Calculated properties

| compound | symmetry | system | theory | result |
|---|---|---|---|---|
| Ti3HfSi2Ge2 | Pm, monoclinic | -3.6% uniaxial strain along [100] | PBE | cell length a 4.960 angstrom; lattice parameter b 3.763 angstrom; lattice constant c 6.807 angstrom; mass density 6.843 g/cm3; average nearest-neighbor distance 2.532 angstrom; minimum first-shell distance around Ti 2.536 angstrom |
| Ga2CuAuO4 | P-6m2, hexagonal | at 3 GPa | PBEsol | cell length a 2.966 angstrom; lattice constant c 11.83 angstrom; mass density 8.549 g/cm3; average nearest-neighbor distance 1.938 angstrom; minimum first-shell distance around Ga 1.982 angstrom; distance from gallium to the furthest atom in its first coordination sphere 1.988 angstrom |
| Sm2NiAsP | P63/mmc | - | PBE | cell length a 4.101 angstrom; lattice constant c 14.61 angstrom |
| Ta2LiAgS6 | Cmmm, orthorhombic | at 4.5 GPa | r2SCAN | cell length a 9.003 angstrom; lattice parameter b 9.018 angstrom; lattice constant c 4.711 angstrom; mass density 5.810 g/cm3; average nearest-neighbor distance 2.454 angstrom; minimum first-shell distance around Ta 2.355 angstrom |